We ran DFT-r2SCAN on a Rh-on-Ga substitution in gallium phosphide (lowest formation energy configuration for each q) (remark: the spin is unsure; not checked against measurements) and found that its lowest principal value of the force dipole tensor at defect charge q = 0 (positive when it dilates the crystal) is -7.9 eV, its second-largest principal component of the elastic dipole tensor for charge state 0 (positive if the defect expands the lattice) is -7.3 eV and its largest principal value of the elastic dipole tensor in charge state 0 (positive for lattice expansion) is 6.3 eV.
When a Ga atom (bonded to 5 O; to 4 O without the defect; 3.82 Å from the defect) at interstitial H (charge -1; as a hydroxyl; nearest metals Zn at 2.6 Å, Ga at 2.6 Å, Zn at 2.7 Å, Zn at 2.8 Å and Ga at 2.9 Å) in amorphous Ga-Zn oxide (Ga:Zn = 1:1) is calculated with DFT-r2SCAN (remark: not checked against measurements; a learned potential made the glass; metals trap two of the electrons; without the cell's charged background, about 0.2 eV higher per unit of positive charge; with the core hole its sign may differ), the initial-state chemical shift of the Ga 1s binding energy from its mean in the defect-free film is 0.05 eV and the Ga 1s binding energy shift without final-state effects, relative to the same atom in the absence of the defect is -0.04 eV.